DFT results

[r2SCAN+D3(BJ)] tungsten titanium selenide (W3TiSe8) (space group P-6m2, #187): theoretical electronic band gap = 0.00 eV